Computed values

- an extra Sb atom in amorphous La2O3, charge 0, mean over cells' lowest sites: r²SCAN (remark: this method missed its lab check; a learned potential made the glass) minimum interatomic distance to Sb 2.13 Å
- Ta (Im-3m), Sb on Ta's site at the 1/2⟨111⟩ edge dislocation, Burgers vector 1/2⟨111⟩, line along ⟨112⟩, glide plane (110), one defect per 8.0 Å of line: GGA-PBEsol Sb nearest-neighbour distance in bulk 2.91 Å, q_Löwdin(Sb), bulk 0.06 e